With LDA, we obtain for Li/Al co-substituted ZnO in the layered hexagonal phase, kept flat, with cation-site fractions of 8.33% and 8.33%, respectively (stress-free, one quasi-random Zn40Li4Al4O48 cell) (remark: not checked against measurements) a total energy relative to the wurtzite structure of 74.2 meV per formula unit. Calculations on H interstitial in amorphous Sn-Zn-O (Sn:Zn = 2:1) with HSE06 (remark: a learned potential made the glass; not checked against measurements; some of its traps are shallow in r2SCAN, and may ionise in a larger cell) yield a standard deviation across sites of the energy of a hydroxyl next to two trapped electrons relative to the hydride in charge state -1 of 0.60 eV.